Computed values

| Compound | Case | Theory | Remark | Result |
|---|---|---|---|---|
| SiMe3(OMe) adsorbed on Si(100)-(2×1), with one Cl on each dimer atom | molecular adsorbate, areal density 0.85 nm⁻² | ωB97M-V//r²SCAN+rVV10 | not checked against measurements | adsorption energy (negative if bound) -0.40 eV |
| atomic Br adsorbed on Mo(110) precovered with 8.0 N per nm² | 1.12 nm² cell | optB88-vdW//rev-vdW-DF2 | the same calculation in rev-vdW-DF2 missed its lab check on clean surfaces | adsorption energy (negative if bound) -2.85 eV; change in adsorption energy from the clean surface (positive if weaker) 1.17 eV |
| NbF5 surface species on a NbSi2(10-12) slab with silicon termination | - | optB88-vdW//rev-vdW-DF2 | the same calculation in rev-vdW-DF2 missed its lab check | adsorption energy (negative if bound) -0.78 eV; formation energy (against Nb(s), HF(g) and H2(g)) -5.87 eV |
| phenol adsorbed on bare C54-TiSi2(001) | molecular adsorbate, areal density 0.64 nm⁻² | rev-vdW-DF2 | not checked against measurements; the thin slab distorts; the surface is metastable, as it has a lower form | adsorption energy (negative if bound) -1.33 eV |
| pyridine adsorbed on TiN(111), with a full layer of O in the places of the next N | molecular adsorbate, areal density 1.08 nm⁻² | vdW-DF2 | not checked against measurements; an idealized termination; a bond of the surface opens | adsorption energy (negative if bound) -1.38 eV |
| SiH3(NMe2) adsorbed on Ir(111), with a quarter layer of O in fcc hollows (2×2) | coverage 0.98 per nm², intact | r²SCAN+rVV10 | not checked against measurements; at best metastable, as a reacted form is lower in r2SCAN+rVV10 | adsorption energy (negative if bound) -1.43 eV |
| In(EtCp) adsorbed on bare Cu(111) | molecular adsorbate, areal density 1.14 nm⁻² | rev-vdW-DF2 | the same calculation in r2SCAN+rVV10 missed its lab check | adsorption energy (negative if bound) -1.33 eV |
| atomic Cl adsorbed on bare rutile TiO2(110) | coverage 0.87 per nm² | HSE06-D3//r²SCAN+rVV10 | not checked against measurements; the program warned about an electronic state; a self-trapped state could be lower; the gap nearly closes, so it's sensitive to the cell and method; depends on the slab's thickness; a bond of the surface opens | adsorption energy (negative if bound) -0.12 eV; adsorption energy (against half a free Cl2 molecule) 1.19 eV |
| TaBr3 surface species on an Al3Ta(110) slab with aluminum termination | - | optB88-vdW//rev-vdW-DF2 | the same calculation in rev-vdW-DF2 missed its lab check | adsorption energy (negative if bound) -4.16 eV; formation energy (against Ta(s), HBr(g) and H2(g)) -4.30 eV |
| C6H6 adsorbed on Rh(111) | - | rev-vdW-DF2 | this method missed its lab check; some starts fell apart, so it may be short-lived | adsorption energy (negative if bound) -2.39 eV; formation energy (against CH4(g) and H2(g)) 3.97 eV |
| Cl adatom on a bare ZrN(100) slab | 0.73 adsorbates per nm² | r²SCAN+rVV10 | this method missed its lab check; the program warned about an electronic state | adsorption energy (negative if bound) -4.91 eV; adsorption energy (against half a free Cl2 molecule) -3.60 eV |
| HF on mono-Cl-terminated Ge(100)-(2×1), both dimer atoms carrying one Cl each | molecular adsorbate, areal density 0.78 nm⁻² | HSE06-D3//r²SCAN+rVV10 | not checked against measurements | adsorption energy (negative if bound) -0.32 eV |
| MoO2Cl2 on fluorinated monoclinic HfO2(-111) with 18.3 F/nm² | molecular adsorbate, areal density 0.76 nm⁻² | ωB97M-V//r²SCAN+rVV10 | not checked against measurements; the surface is metastable, as it has a lower form; a bond of the surface opens | adsorption energy (negative if bound) -1.05 eV |
| Hdmpd adsorbed on Ru(10-11) | Hdmpd: 2,4-dimethyl-1,3-pentadiene | optB88-vdW//rev-vdW-DF2 | the same calculation in rev-vdW-DF2 missed its lab check | adsorption energy (negative if bound) -2.66 eV; formation energy (against CH4(g) and H2(g)) 3.69 eV |
| GaMe3 adsorbed on Si0.5Ge0.5(100)-(2×1), with one H on each dimer atom | coverage 0.82 per nm², intact | RPA@PBEsol//r²SCAN+rVV10 | not checked against measurements; one random arrangement of the alloy; at best metastable, as a reacted form is lower in r2SCAN+rVV10 | adsorption energy (negative if bound) -0.38 eV |
| acetic acid adsorbed on a free monolayer of MoS2, with one top S in 16 missing | molecular adsorbate, areal density 0.72 nm⁻² | HSE06-D3//r²SCAN+rVV10 | not checked against measurements | adsorption energy (negative if bound) -0.46 eV |
| pyrrole adsorbed on hydroxylated monoclinic ZrO2(-111), with 4.5 bridging OH per nm² | molecular adsorbate, areal density 0.75 nm⁻² | ωB97M-V//r²SCAN+rVV10 | not checked against measurements | adsorption energy (negative if bound) -1.03 eV |
| HfCl4 on clean Re(0001) | molecular adsorbate, areal density 0.95 nm⁻² | r²SCAN+rVV10 | this method missed its lab check | adsorption energy (negative if bound) -2.60 eV |
| SiCl2 on the Ru/Si-terminated CsCl-type RuSi(110) surface | - | optB88-vdW//rev-vdW-DF2 | the same calculation in rev-vdW-DF2 missed its lab check | adsorption energy (negative if bound) -2.48 eV; formation energy (against HCl(g), SiH4(g) and H2(g)) -2.73 eV |
| AlMe2Cl adsorbed on fluorinated MgO(111), with 13.1 bridging F per nm² | molecular adsorbate, areal density 1.09 nm⁻² | rev-vdW-DF2//r²SCAN+rVV10 | not checked against measurements; counts from the monomer, though the vapour can be largely dimers | adsorption energy (negative if bound) -0.35 eV |
| RuO4 on clean NiSi(010) (Pnma setting, b the shortest axis) | molecular adsorbate, areal density 0.89 nm⁻² | r²SCAN+rVV10 | not checked against measurements; partly dissociated, with a bond stretched by over 18%; the thin slab distorts; the surface is metastable, as it has a lower form; at best metastable, as a reacted form is lower in r2SCAN+rVV10 | adsorption energy (negative if bound) -7.81 eV |
| dicobalt hexacarbonyl tert-butylacetylene adsorbed on amorphous SiO2 with 4.1 Si-CH3 per nm² | molecular adsorbate, areal density 0.69 nm⁻² | RPBE-D3//r²SCAN+rVV10 | not checked against measurements; one small patch, and a learned potential made the glass | adsorption energy (negative if bound) -0.75 eV |
| adsorbed Al(N(CH3)2)(CH3)2 on the mixed Al–Sc-terminated (111) facet of Al3Sc | - | r²SCAN+rVV10//rev-vdW-DF2 | the same calculation in rev-vdW-DF2 missed its lab check | adsorption energy (negative if bound) -1.77 eV; formation energy (against Al(s), CH4(g), NH3(g) and H2(g)) 1.44 eV |
| BCl3 adsorbed on bare θ-TaN(0001), ending in Ta | molecular adsorbate, areal density 1.12 nm⁻² | r²SCAN+rVV10 | this method missed its lab check; the surface is metastable, as it has a lower form; at best metastable, as a reacted form is lower in r2SCAN+rVV10 | adsorption energy (negative if bound) -2.84 eV |
| CuCl adsorbed on the CH3-precovered Al-terminated θ-CuAl2(001) surface (4.1 CH3/nm²) | 1.46 nm² surface supercell | r²SCAN+rVV10//rev-vdW-DF2 | the same calculation in rev-vdW-DF2 missed its lab check on clean surfaces; the surface itself rearranges; an adsorbed state may be short-lived; it may split as it lands | adsorption energy (negative if bound) -3.83 eV; change in adsorption energy from the clean surface (positive if weaker) -0.19 eV |
| AlHMe2 adsorbed on β-Si3N4(0001) with 6.0 NH2 and 6.0 NH per nm² | molecular adsorbate, areal density 0.67 nm⁻² | r²SCAN+rVV10 | not checked against measurements; counts from the monomer, though the vapour can be largely dimers | adsorption energy (negative if bound) -1.64 eV |
| AsH3 adsorbed at the bare (110) facet of NiAl | molecular adsorbate, areal density 1.08 nm⁻² | RPBE | the same calculation in r2SCAN+rVV10 missed its lab check; at best metastable, as a reacted form is lower in r2SCAN+rVV10 | adsorption energy (negative if bound) -0.18 eV |
| MoO2Cl/MoSi2(10-11) (hexagonal phase, Si termination) | - | RPBE//rev-vdW-DF2 | the same calculation in rev-vdW-DF2 missed its lab check | adsorption energy (negative if bound) -3.24 eV; formation energy (against Mo(s), HCl(g), H2O(g) and H2(g)) -1.94 eV |
| CH4 adsorbed on bare rutile SnO2(110) | coverage 0.78 per nm², intact | HSE06-D3//r²SCAN+rVV10 | depends on the slab's thickness | adsorption energy (negative if bound) -0.41 eV |
| HCHO adsorbed on Si-terminated CoSi2(111) precovered with 16.1 Si per nm² | 1.12 nm² cell | r²SCAN+rVV10//rev-vdW-DF2 | the same calculation in rev-vdW-DF2 missed its lab check on clean surfaces | adsorption energy (negative if bound) -1.77 eV; change in adsorption energy from the clean surface (positive if weaker) -0.28 eV |
| SiH3(NEt2) adsorbed on bare RuAl(110) | molecular adsorbate, areal density 1.00 nm⁻² | r²SCAN+rVV10 | this method missed its lab check; at best metastable, as a reacted form is lower in r2SCAN+rVV10 | adsorption energy (negative if bound) -0.88 eV |
| CH3CH2CH3 adsorbed on Si-terminated MnP-type RhSi(011) (axes b < a < c) | - | optB88-vdW//rev-vdW-DF2 | the same calculation in rev-vdW-DF2 missed its lab check | adsorption energy (negative if bound) -0.44 eV; formation energy (against CH4(g) and H2(g)) 0.90 eV |